{"compound": "CsPuAu2Sb2", "space_group": "P-3m1", "method": "r2SCAN+rVV10", "modulus of the Pu atomic spin moment with SO coupling [μ_B]": 4.84}
{"compound": "orthorhombic CuHg2AlTe4", "space_group": "Pmn2_1", "method": "r2SCAN+rVV10 shifted to the HSE06 gap", "index of refraction along a at a wavelength of 589 nm": 3.74, "n (E ∥ b, λ = 589 nm)": 3.78, "nc(589 nm)": 3.58}
{"compound": "Pu3PbH", "space_group": "Pm-3m", "method": "DFT-r2SCAN", "6d-projected electron count per Pu site in the occupied bands": 2.1, "occupied Pu 6d band centre relative to EF [eV]": -2.50, "5f-projected electron count per Pu site in the occupied bands": 5.5, "occupied Pu 5f band centre relative to EF [eV]": -1.16, "6s-projected electron count per Pb site in the occupied bands": 1.2, "occupied Pb 6s band centre relative to EF [eV]": -8.81}
{"compound": "Tutton salt K2Co(SeO4)2·6H2O", "method": "r2SCAN+U shifted to the HSE06 gap", "n (E ∥ b, λ = 589 nm)": 1.58, "refractive index at 589 nm normal to the bc plane": 1.58, "nc(589 nm)": 1.59}
{"compound": "rhombohedral YSc2MgAu4", "space_group": "R-3m", "method": "DFT-r2SCAN", "ΔHf [eV/atom]": -0.81}
{"compound": "YMg4Ga2", "space_group": "Cmmm", "method": "DFT-r2SCAN", "unscreened plasma frequency [eV]": 5.23, "√⟨v_F²⟩ [×10⁵ m/s]": 7.79, "resistivity–mean free path product (ρλ) [×10⁻¹⁶ Ω m²]": 14.8, "minimum plasma energy ħω_p [eV]": 5.03, "highest plasma frequency ωp in any direction [eV]": 5.37, "ρ0λ along the best axis [×10⁻¹⁶ Ω m²]": 14.1}
{"compound": "triclinic CuZnW2O8", "space_group": "P1", "method": "DFT-r2SCAN", "cohesion energy calculated with SO coupling [eV/atom]": 5.56}
{"compound": "CuAuSn2", "space_group": "P-3m1", "method": "DFT-r2SCAN", "volume per atom [A^3/atom]": 20.7}